Simulation summary

SbScSe2Te in Cm | HISS+SOC | theoretical energy gap 1.3 eV
Ta2Nb2Ir5 in Immm | TM (remark: doubtful: it includes the strain energy of another functional's geometry) | mixing energy relative to Ta4Ir5 and Nb4Ir5 in the I4/mmm structure -0.009 meV atom⁻¹
Al2N6Sc3Y in Pm | PBEsol (remark: doubtful) | conduction-band effective mass 0.51 m₀
MgGeN2 in I-42d | PET-OMAD-S (machine-learned potential) | C44 130.1 GPa | Poisson's ratio (Voigt–Reuss–Hill average) 0.283 | longitudinal sound velocity vl (polycrystalline) 7.585 km s⁻¹ | vt (polycrystal) 4.172 km s⁻¹ | elastic-constant Debye temperature TD 608.4 K
K2PdSe2 in C2/m, iodine on the selenium site, 1 of 14 replaced | PBEsol | theoretical largest energy gap near the Fermi level 0.664 eV | theoretical energy of the lowest unoccupied state relative to the highest occupied state 0.000 eV
Al2CoCu3Ti2 in Pm, gallium on the aluminum site (5-fold site), 1 of 8 replaced | HSE06 | DOS within ~0.4 eV of EF 0.427 states/eV per atom
GaIn5P6 in C222, neutral phosphorus vacancy (next to 1 Ga and 3 In), 24-atom host supercell, chemical potentials taken from the elemental phases | r²SCAN | defect formation energy 2.8 eV
AlAs2In3P2 in Cmm2 | PBEsol | ΔEf -0.3 eV/atom